compound & case & method & remark & net magnetic moment (spin only) in charge state 0 [μB] & nearest-neighbor distance of the Se atom, to Al, charge state 0 [Å] & net atomic charge on the Se atom from IAO population analysis, charge state 0 [e] \\
\hline
As dangling bond (backed by one Al, one Ga and one In) with Se in place of the As near the interface of Al2O3 on As-terminated In0.5Ga0.5As(001) & 1.1 Å into the In0.5Ga0.5As from interface 1, the upper As-terminated (001) face of In0.5Ga0.5As against Al2O3 & HSE06 & one site in one model & 0.00 & 2.391 & -0.27 \\